Simulation summary

Q: What does GGA-PBEsol give for the (120) Y₁₆PdAl₁₅O₄₈ surface [P1̄] (remark: may be polar)?
A: The surface energy is 1.54 J/m².

Q: What does r²SCAN give for the (112) HfMnAs surface [Pnma]?
A: The surface energy is 1.50 J/m².